Calculated properties

Crystal	Symmetry	measured	Theory	ΔHf [eV atom⁻¹]
α-Ti	-	-	DFT-r2SCAN	0.0
HgZn3	P6_3/mmc	-	r²SCAN+rVV10	0.1
CaTiTeO6	P21/c	-	DFT-r2SCAN	-2.4
Zn3Ga10Ge3P16	P-43n	-	DFT-r2SCAN	-0.4
C14 FeBe2	-	-	DFT-r2SCAN	-0.2
antiperovskite La3InO	Pm-3m	-	DFT-r2SCAN	-1.6
Ca2MnSnO6	P2_1/c	-	r²SCAN+U	-2.5
BaSr2Nb6F20	Cc	-	DFT-r2SCAN	-3.3
Mn2GaN	P6_3/mmc	-	SCAN	-0.4
K2Hf3Pd9As3P4	P-6	-	r²SCAN+rVV10	-0.8
Ti3MoAl2	P-3m1	-	DFT-r2SCAN	-0.4
BaLa2GeS2	P-3m1	-	DFT-r2SCAN	-1.9
PdSiSe3	P4/m	-	rev-vdW-DF2	-0.3
Na3Ge5SbO14	P321	-	DFT-r2SCAN	-1.8
Ni4Pt4Cu6Sb5	I-4	-	DFT-r2SCAN	-0.1
AuAl	Pnma	AuAl (phase not stated): formation enthalpy -0.401 eV/atom (298 K)	DFT-r2SCAN	-0.4